Calculated properties

1. monoclinic ZrO2, Ti-Ge pair (Ti_Zr–Ge_Zr), charge +1, spin 1/2, about C1 symmetry, nucleus: Ti with 7 O at 1.84 to 2.44 Å, part of the defect, 2.02 Å from the atom with the most spin: r²SCAN on HSE06 geometries (remark: not checked against measurements; a lower, rearranged state exists; the sign means little, as η is near 1) ⁴⁷Ti quadrupolar coupling constant 25.6 MHz
2. m-HfO2, O-Ti pair (O_i–Ti_Hf), charge -1, spin 1/2, about C1 symmetry, nucleus: Ti with 7 O at 1.86 to 2.52 Å, part of the defect, 3.61 Å from the atom with the most spin: r²SCAN on HSE06 geometries (remark: not checked against measurements; this charge is never the stable one; the sign means little, as η is near 1) ⁴⁷Ti quadrupolar coupling constant -26.1 MHz
3. rutile TiO2, Pd substitutional on Ti (Pd_Ti), charge +1, spin 1/2, about C1 symmetry, nucleus: Ti with 6 O at 1.80 to 2.16 Å, 2.16 Å from the atom with the most spin: PBEsol on HSE06 geometries (remark: not checked against measurements; a lower, rearranged state exists; the sign means little, as η is near 1) ⁴⁷Ti quadrupolar coupling constant -23.3 MHz